DFT results

Compound  Symmetry  Case  Functional  Electron affinity [eV]
Sn5Se4  P21/c  (10-1) surface, ending in Se over Sn, Sn and Sn, from the bulk band edges  r2SCAN+rVV10  4.6
Sr2ZnBiN  P21/m, No. 11  (10-1) slab, Bi-terminated, with Sr beneath, from the bulk band edges  DFT-HSE06  2.8
K2GeAs2  Ibam, No. 72  (110) slab, K-terminated, with As beneath, from the bulk band edges  r2SCAN+rVV10  1.2
Sc7CBr12  R3, No. 146  (4-3-11) slab, terminated by Br (out of ScBr), with Br, ScBr (out of Sc2Br), Br (out of ScBr), Sc (out of Sc2Br), Br, Br, ScBr, C, Br, Sc (out of ScBr) and Br beneath, from the bulk band edges  r2SCAN+rVV10  4.3
K3Ta2S11  C2/c, No. 15  (001) slab, terminated by KS (out of KS2), with S (out of KS2), K, 2 S, KS, Ta2S2, 2 S, 4 S, 2 S, Ta2S2, KS, 2 S, K, KS2, KS2 and K beneath, from the bulk band edges  DFT-HSE06  2.7
Sr4IrO6  R-3c  (10-11) surface, ending in O over 2 Sr, from the bulk band edges  DFT-r2SCAN  2.0
Bi2CoO3(SO4)  Pbcm  (010) surface, ending in BiO over 2 O, from the bulk band edges  DFT-HSE06  1.9
TiGeO4  I-4m2, No. 119  (101) slab, O-terminated, with Ti beneath, from the bulk band edges  DFT-r2SCAN  4.5